Simulation summary

electron-impact cracking of SiHF₃ gas to SiHF₂⁺ + F + 2e⁻ / B2GP-PLYP-D3(BJ)//ωB97X-D3(BJ) (remark: not checked against measurements) / thermodynamic energy threshold E_thr at 0 K: 15.30 eV
clean (110)-oriented RuAl surface, reacted Si2H6 (split into 2 × SiH (on Ru) and 4 × H (on Ru)), coverage 1.00 per nm² / r²SCAN on r²SCAN+rVV10 geometries (remark: other products may be lower) / adsorbate-modified work function: 4.63 eV
gas-phase dissociation MoCl2(NCMe) → MoCl(NCMe) + Cl, NCMe: acetonitrile / PBE0-D3(BJ)//ωB97X-D3(BJ) (remark: not checked against measurements; a ground state's spin is unsure) / dissociation energy at 0 K: 4.21 eV
near-interface H interstitial in the m-ZrO₂(001)/a-SiO₂ stack, 4.7 Å into the monoclinic ZrO2 from interface 1, bonded to 1 O at charge +1, bonded to 3 Zr at charge -1 / r2SCAN (remark: one site in one model; a metastable level in HSE06; the H stays a proton, with its electrons on the stack's own atoms; the same calculation in HSE06 missed its lab check) / ε(+1/0) − E_VBM (monoclinic ZrO₂): 4.11 eV / ε(0/-1) − E_VBM (monoclinic ZrO₂): 2.30 eV